First-principles data

Ge1 Pt2 Si1 Ti2 (#160), -1% biaxial strain in the (11-20) plane / PBEsol / cell length a: 4.134 Å / cell parameter along the c axis: 20.18 Å / D_calc: 9.695 g/cm^3 / average nearest-neighbor distance ⟨d_NN⟩: 2.508 Å / shortest Pt–neighbor distance in the first coordination shell: 2.489 Å / longest center-to-vertex distance in the Pt coordination polyhedron: 2.575 Å